{"compound": "Ti2Pt2PbSn intermetallic", "space_group": "#115", "system": "(201) surface plane", "method": "r2SCAN+rVV10", "remark": "may be polar", "surface energy per unit area [J/m^2]": 1.92}
{"compound": "orthorhombic SrUO4", "method": "DFT (r2SCAN)", "D_calc [g cm⁻³]": 7.22, "energy relative to competing phases [meV atom⁻¹]": 19, "atomization energy per atom [eV per atom]": 6.54}
{"compound": "MgFe2Ir4Be intermetallic", "space_group": "#141", "system": "(105) surface plane", "method": "DFT (r2SCAN)", "surface energy per unit area [J/m^2]": 2.55}
{"compound": "TiVO4(OH)", "space_group": "P-1", "method": "r2SCAN+U+rVV10", "rigidity modulus [GPa]": 70, "modulus of elasticity [GPa]": 177}
{"compound": "potassium bismuth sulfide K4Bi2S", "space_group": "#12", "method": "r2SCAN+rVV10", "rigidity modulus [GPa]": 11, "modulus of elasticity [GPa]": 28}
{"compound": "zirconium niobium nitride Zr7Nb2N10", "space_group": "#194", "method": "DFT (PBEsol)", "atomic volume [A^3/atom]": 11.6}
{"compound": "TiSbTe", "space_group": "#129", "method": "DFT (r2SCAN)", "atomic volume [A^3/atom]": 23.7}
{"compound": "LiRu7", "space_group": "P-3m1", "method": "DFT (r2SCAN)", "atomic volume [A^3/atom]": 13.8}
{"compound": "barium calcium silicide BaCaSi", "space_group": "#62", "method": "r2SCAN+rVV10", "rigidity modulus [GPa]": 21, "modulus of elasticity [GPa]": 52}
{"compound": "Ru3Al intermetallic", "space_group": "#194", "method": "DFT (r2SCAN)", "maximum local magnetic moment [μB]": 0.63, "magnetization [T]": 0.41, "absolute spin polarisation at the Fermi level [%]": 3, "energetic preference for ferromagnetism over the lowest-lying alternative ordering [meV per magnetic atom]": 6}
{"compound": "Mn3FeNiBi2 intermetallic", "space_group": "#46", "method": "DFT (r2SCAN)", "D_calc [g cm⁻³]": 8.85, "energy relative to competing phases [meV atom⁻¹]": 113, "atomization energy per atom [eV per atom]": 3.36, "DOS(EF) [per eV per atom]": 0.26}
{"compound": "Ta4Ge2C3", "space_group": "P-3m1", "method": "DFT (r2SCAN)", "D_calc [g cm⁻³]": 12.64, "atomization energy per atom [eV per atom]": 7.42, "DOS(EF) [per eV per atom]": 0.33}
{"compound": "NaSc(CO3)2", "space_group": "#148", "system": "(0001) surface plane", "method": "DFT (r2SCAN)", "surface energy per unit area [J/m^2]": 0.43}
{"compound": "lithium vanadium oxide LiVO3", "space_group": "#29", "method": "r2SCAN+U", "net magnetic moment μ [μB/atom]": 0.00}
{"compound": "sodium zirconium nitride Na11Zr24N36", "space_group": "#162", "method": "DFT (r2SCAN)", "rigidity modulus [GPa]": 81, "modulus of elasticity [GPa]": 203}
{"compound": "MoCd7As15Se", "space_group": "#1", "method": "r2SCAN+rVV10", "net magnetic moment μ [μB/atom]": 0.00}
{"compound": "tantalum molybdenum oxide TaMoO4", "space_group": "#65", "method": "DFT (r2SCAN)", "rigidity modulus [GPa]": 81, "modulus of elasticity [GPa]": 219}
{"compound": "ZrTe", "space_group": "P-6m2", "method": "r2SCAN+rVV10", "bulk modulus K [GPa]": 104}
{"compound": "Ta4GeC2Sb2", "space_group": "#187", "method": "DFT (r2SCAN)", "net magnetic moment μ [μB/atom]": 0.00}
{"compound": "titanium ruthenium antimonide Ti2Ru3Sb", "space_group": "#164", "method": "DFT (r2SCAN)", "net magnetic moment μ [μB/atom]": 0.13}
{"compound": "Mg8MoSn7Sb15Te", "space_group": "#1", "system": "(10-1) surface plane", "method": "DFT (r2SCAN)", "surface energy per unit area [J/m^2]": 0.45}
{"compound": "niobium sulfide Nb3S4", "space_group": "#2", "method": "r2SCAN+rVV10", "ΔHf [eV per atom]": -1.28}
{"compound": "beta-KBiS2", "method": "r2SCAN+rVV10", "D_calc [g cm⁻³]": 4.84, "energy relative to competing phases [meV atom⁻¹]": -74, "atomization energy per atom [eV per atom]": 3.36}
{"compound": "ScFePd2", "space_group": "I4/mmm", "method": "DFT (r2SCAN)", "atomic volume [A^3/atom]": 15.8}